Calculated properties

Within GGA-PBEsol, lonsdaleite (C) (P63/mmc) is found to have a calculated band gap E_g of 3.00 eV. In the lab, C (diamond, Fd-3m) shows a band gap of 5.45 eV (298 K).
3R-MoS2 (uniaxially strained by +2.4% along [11-20]) was studied in HSE06@PBE, where its calculated band gap E_g equals 1.21 eV.
Within HSE06@PBE, H4CaMgO4 (#12) is found to have a calculated band gap E_g of 5.91 eV.
ZrSe2 (#137) was studied in r²SCAN, where its calculated band gap E_g equals 0.72 eV. When ZrSe2 (1T, P-3m1) is measured, the band gap is 1.1 eV.
PbSn2C3 (#156) (uniaxially strained by -2% along [0001]) was studied in HSE06@PBE, where its calculated band gap E_g equals 0.72 eV.
Within HSE, CsMnI3 (#194) (remark: doubtful: the k-points may have missed a band edge, or a crossing of bands) is found to have a calculated band gap E_g of 3.95 eV.
Within r²SCAN, Be3ZnO4 (Amm2) (+1.5% uniaxial strain along [010]) is found to have a calculated band gap E_g of 4.07 eV.
LuTaO4 (#115) (under 10 GPa) was studied in GGA-PBEsol, where its calculated band gap E_g equals 1.96 eV.